[DFT-r2SCAN] Ga-site Al with added H close to the a-SiO₂/a-InGaZnO₄ interface, 6.4 Å into the amorphous InGaZnO4 from interface 1 (remark: one site in one model; not checked against measurements): hydrogen binding energy with respect to interstitial H 6.0 Å into amorphous InGaZnO₄ (positive = bound), Fermi level at the valence-band maximum of amorphous InGaZnO₄ = 0.03 eV, binding energy of H relative to interstitial H at 6.0 Å into the amorphous InGaZnO₄, positive for bound, EF at the a-InGaZnO₄ midgap = 0.03 eV, binding energy (positive if bound) relative to interstitial H 6.0 Å into the amorphous InGaZnO₄, Fermi level at the CBM of amorphous InGaZnO₄ = 0.03 eV